[RS-DDH] C10H8N2 (P21/c): theoretical band gap = 5.8 eV
[DFT-r2SCAN] OsAsP (P2/m): theoretical band gap = 0.8 eV
[DFT (LDA)] C5H5BrIN (P2_1/m): theoretical band gap = 2.1 eV
[DFT-r2SCAN] As4GeS8 (F-43m), at a pressure of 4.5 GPa: theoretical band gap = 1.0 eV